CdAlGaTe4 (space group No. 82) / PET-MAD-S 1.6 (machine-learned potential) / V/N: 32.9 Å³ per atom
Be4La2YScO10 (space group No. 1), -1% [001] uniaxial strain / PET-OMat-S (machine-learned potential) / V/N: 11.1 Å³ per atom
CdZn2Ga2O6 (space group No. 160) / MACE-MPA-0+D3(BJ) (machine-learned potential) / V/N: 12.0 Å³ per atom
SnMgO2 (space group No. 99) / LDA / V/N: 16.9 Å³ per atom
Cs2HfBr3I3 (space group No. 160) / SevenNet-l3i5 (machine-learned potential) / V/N: 43.8 Å³ per atom
Pt2BC2 (space group I4/mmm) / PBE / V/N: 10.7 Å³ per atom
Ag2CuSn (space group No. 11) / PBE / V/N: 17.8 Å³ per atom
TaNb3P4 (space group No. 1), Cm-type ordering / r²SCAN / V/N: 15.9 Å³ per atom